Simulation summary

## lead zirconium titanium oxide Pb3ZrTi2O9 in Pm, (001)-plane biaxial strain: +2.25%
optB88-vdW results
theoretical electronic band gap: 2.11 eV

## indium gallium arsenide InGa2As3 in P6_3mc
PET-OMat-S+D3(BJ) (machine-learned potential) results
C44: 25.59 GPa
Poisson's ratio (Hill): 0.283
empirical Vickers hardness estimate: 4.596 GPa
isotropic aggregate V_P: 4.338 km s⁻¹
polycrystalline transverse sound velocity: 2.388 km s⁻¹
elastic Debye temperature θ_D: 271.6 K

## magnesium cadmium sulfide MgCd2S3 in I-4m2
GGA-PBE results
density: 3.819 g cm⁻³
mean nearest-neighbour distance: 2.518 angstrom
lattice parameter a: 4.145 angstrom
c-axis length: 17.48 angstrom
S-site bond length averaged over the 4 nearest neighbours: 2.534 angstrom

## zirconium(IV) oxide in P4_2/nmc
AM05 results
conduction-band effective mass: 0.77 mₑ

## ordered Cd0.5Zn0.5SnO3 in R3, ordered, space group R3, 54% unlike pairs
r2SCAN+rVV10 results
conduction-band effective mass: 0.21 mₑ

## Ti-Cu-Al compound Ti3CuAl2 in P2/m, +6.75% [001]/[010] shear strain
r²SCAN results
density of states N(E) averaged over approximately E_F ± 0.4 eV: 0.888 states/eV per atom

## calcium zinc nitride Ca2ZnN2 in I4/mmm, ε = +2.4% along [110], all other strain components zero
GGA-PBE results
mean nearest-neighbour distance: 2.061 angstrom
shortest center-to-vertex distance in the Ca coordination polyhedron: 2.390 angstrom
maximum distance from Ca to its first-shell neighbors: 2.612 angstrom

## SnSi2O6 in C222
rigid-ion Morse (force field) results
volume: 16.8 Å³ per atom

## Co-Ni compound CoNi in P4/mmm
LDA results
magnetization M: 1.09 Bohr magnetons per atom
measured: Co0.5Ni0.5 (alloy, Fm-3m): saturation moment per atom 1.14 μB

## ordered Si0.5Ge0.5 in P3m1
PET-OMat-S (machine-learned potential) results
lowest optical phonon frequency at Γ (imaginary shown as negative): 58.03 1/cm

## strontium nitride bromide in R-3m
PBE+D3(BJ) results
formation energy per atom: -1.49 eV atom⁻¹

## Mn2CoNiSb2 in R3m, +1.6% biaxial strain in the (11-20) plane
GGA-PBE results
lattice parameter a: 4.171 angstrom
c-axis length: 20.68 angstrom
density: 7.646 g cm⁻³
mean nearest-neighbour distance: 2.533 angstrom
shortest center-to-vertex distance in the Ni coordination polyhedron: 2.541 angstrom
maximum distance from Ni to its first-shell neighbors: 2.606 angstrom